First-principles data

crystal; symmetry; case; method; result
Sc₂Fe₃Cu; P6₃/mmc; (10-10) surface, thickness t = 4.2 Å; GGA-PBEsol; computed VBM–CBM gap 0.0 eV
Sr2GeO4; P21/m; neutral Sr vacancy (site 1 of 2), 28-atom cell; GGA-PBEsol; "net magnetic moment of the simulation cell (spin only) 2 μB; maximum spin magnetic moment on a single atom 0.232 μB"
BaFe₂Si₂; I4/mmm; -; GGA-PBEsol; incompressibility 72 GPa
NbTa2NiAl8; Fmmm; -; r²SCAN; ΔEf -0.3 eV/atom
Cu₂InAlSe₄; I-42m; (100) surface, thickness t = 8.5 Å; HSE06; computed VBM–CBM gap 1.2 eV
BaPdAuGe2; Cmme; Sr substituting for Ba, 1 in 6; vdW-DF3-opt2; DOS within ~0.4 eV of EF 0.510 states/eV per atom
W; Pm-3n; -; SG4; DOS within ~0.4 eV of EF 0.429 states/eV per atom
Pd₆Ag₅Bi; Cmmm; (010) surface, thickness t = 12.5 Å; optB88-vdW; DOS within ~0.2 eV of EF 0.280 states/eV per atom